formula & space group & functional & result \\
\hline
C10H5ClF2N2OS & P-1 & HSE06 & calculated least direct gap 3.65 eV; calculated band gap with spin-orbit coupling 3.65 eV \\
AuLiO₆Sr₃ & R3̄c, no. 167 & r²SCAN & calculated least direct gap 2.55 eV; calculated band gap with spin-orbit coupling 2.54 eV \\
CaNaO₁₂ScSi₄Zn & C2, no. 5 & HSE06 & calculated least direct gap 6.82 eV; calculated band gap with spin-orbit coupling 6.62 eV \\
NpO₈S₂Tl & C2/m, no. 12 & HSE06 & calculated least direct gap 3.88 eV \\
Ba₃Mo₂O₉Zn & C2, no. 5 & HSE06 & calculated least direct gap 1.29 eV \\
CaIrAsO6 & P-31c & HSE06 & calculated least direct gap 1.43 eV \\
CuF₅Pd & C2/c, no. 15 & HSE06 & calculated least direct gap 1.52 eV \\
Hg₃O₆S & P3₁, no. 144 & HSE06 & calculated least direct gap 2.38 eV; calculated band gap with spin-orbit coupling 2.07 eV; calculated least direct gap with spin-orbit coupling 2.34 eV \\